First-principles data

BEEF-vdW run on CuCo2NbTa2 (space group #139) (remark: doubtful: it includes the strain energy of another functional's geometry) finished: E_form = 0.01 eV atom⁻¹
SCAN+rVV10 run on NbWCl8 (space group C2) finished: mean atomic volume = 23.3 Å³ per atom
r2SCAN+SOC run on Pt12PdIn3 (space group P4/mmm), neutral Pd-on-In antisite (site 2 of 2), 32-atom cell finished: electronic density of states near the Fermi level (within about 0.4 eV) = 0.866 states/eV per atom
PET-OMat-S (machine-learned potential) run on Al5Co2Rh2Ru (space group #8) (remark: without LO-TO splitting) finished: maximum zone-center phonon frequency (no LO-TO splitting) = 373 cm-1
PBEsol run on SnAg3 (space group #44) finished: electronic density of states near the Fermi level (within about 0.2 eV) = 0.286 states/eV per atom, average v_F = 10.03 10⁵ m/s
PBEsol run on Ce5Si3 (space group I4/mcm), neutral Si vacancy (9-fold site), 32-atom cell, Ce-rich finished: formation enthalpy = 1.16 eV
HSE06 run on GaInO3 II, P substituting for Ga, doped with 25% phosphorus finished: computed energy gap between occupied and unoccupied states = 0.397 eV
PBEsol run on AgCoHf4 (space group #123) finished: v_t (polycrystal) = 2.138 km s⁻¹, Debye temperature from elastic wave velocities = 269.1 K
BEEF-vdW run on Cs5H4Br (space group #12) (remark: doubtful: it includes the strain energy of another functional's geometry) finished: E_form = -0.55 eV atom⁻¹
r²SCAN run on Nb2LaRb2O7Cl (space group #123), N substituting for O (6-fold site), doped with 7.14% nitrogen (remark: doubtful: differences from other cells or methods may come from unequal k-meshes, smearings or other settings) finished: largest local spin magnetic moment μ_spin = 0.798 Bohr magnetons
HSE06 run on AlHf2N(11-20) (space group #166), 7.9 Å thick film finished: electron work function = 3.40 eV
r²SCAN run on Zr3GaN2 (space group P63/mmc), As substituting for N, 1 in 12 finished: electronic density of states near the Fermi level (within about 0.4 eV) = 0.389 states/eV per atom
MACE-MPA-0+D3(BJ) (machine-learned potential) run on KHBr2 (space group #194) finished: single-crystal elastic constant C11 = 12.65 GPa, single-crystal elastic constant C12 = 8.33 GPa, single-crystal elastic constant C13 = 12.26 GPa, single-crystal elastic constant C33 = 27.13 GPa, single-crystal elastic constant C44 = -0.79 GPa
r2SCAN+SOC run on InAg2(001) (space group #63), 12.0 Å thick film (remark: doubtful: it includes the strain energy of another functional's geometry) finished: surface energy = 0.65 J m-2
r2SCAN+D3(BJ) run on VTi3Te8 (space group #166), two-dimensional (2D) nanosheet, 1L finished: electronic density of states near the Fermi level (within about 0.2 eV) = 0.489 states/eV per atom, spin polarization around the Fermi energy = 50.73 %, largest local spin magnetic moment μ_spin = 1.866 Bohr magnetons
r2SCAN+SOC run on Mo3Ti2Si4 (space group #14), Bi substituting for Si (next to 4 Mo, 1 Si and 4 Ti), 1 of 16 replaced finished: electronic density of states near the Fermi level (within about 0.4 eV) = 0.670 states/eV per atom
PET-OMat-S (machine-learned potential) run on CrTiN(100) (space group #129), 7.3 Å thick film finished: surface energy = 2.81 J m-2
r²SCAN run on Ca4ZnAl (space group P4/mmm), (110) surface, 13.0 Å film finished: computed electronic band gap = 0.00 eV
r²SCAN run on AlGa2B2P5 (space group #8) finished: density ρ = 3.451 g/cm³, average nearest-neighbor distance = 2.093 Å, lattice constant a = 12.02 Å, cell length b = 3.565 Å, length of lattice vector c = 8.809 Å, cell angle beta (conventional cell) = 119.1 deg
r²SCAN run on WTi3Si8 (space group #21), neutral Si vacancy defect (next to 9 Si, 4 Ti and 1 W), 24-atom simulation cell, with respect to the elemental phases finished: formation enthalpy = 1.94 eV
OFR2 run on Pd4MgSr2Sb3 (space group #115), neutral Pd vacancy defect (site 1 of 3), 30-atom supercell finished: electronic density of states near the Fermi level (within about 0.4 eV) = 0.450 states/eV per atom
r²SCAN run on Ca2Au2Al, (100) film, about 15 Å thick (on the ordered crystal's own axes), with Cu for the outermost Au finished: electronic density of states near the Fermi level (within about 0.2 eV) = 0.486 states/eV per atom
SOGGA run on Sn2Ti6O(0001) (space group #164), 18.9 Å thick film finished: electron work function = 4.31 eV
PBEsol run on Ag5Pd2 (space group #15) finished: bulk modulus = 140 GPa
rVV10 run on Nb2W2S7Se (space group P1), neutral Se-on-W antisite (next to 5 S and 1 Se), 24-atom cell finished: electronic density of states near the Fermi level (within about 0.4 eV) = 0.387 states/eV per atom
HSE06 run on Zn3BaP3 (space group #223) finished: electronic density of states near the Fermi level (within about 0.4 eV) = 0.151 states/eV per atom
r²SCAN run on TlKCl2 (space group #123), neutral Tl vacancy defect, 32-atom supercell finished: computed widest band gap in the vicinity of the Fermi level = 3.051 eV, computed energy gap between occupied and unoccupied states = 0.000 eV
PET-OMat-S (machine-learned potential) run on GaRh2YSi (space group #129) finished: frequency of the lowest Γ-point optical mode (negative values denote imaginary frequencies) = 65.04 cm-1
LDA run on HgGeS(11-20) (space group #156), 5.3 Å thick film (remark: doubtful: it includes the strain energy of another functional's geometry) finished: surface energy = 0.42 J m-2
LDA run on SnSc2MgO6, slab cut parallel to the (10-10) plane, thickness ≈ 9 Å, indices referred to the ordered cell, In substituted for the outermost Sc finished: ionization potential = 6.25 eV
r2SCAN+rVV10 run on Ga5In2As5Sb2 (space group #8), neutral In vacancy defect (next to 3 As and 1 Sb), 42-atom simulation cell, with respect to the elemental phases (remark: doubtful: it includes the strain energy of another functional's geometry) finished: formation enthalpy = 3.16 eV
HSE06 run on ZnNi4 (space group #166) (remark: doubtful: the cells may be in different spin or electronic states, so their differences needn't come from the stated change) finished: total magnetic moment per atom = 0.75 μ_B/atom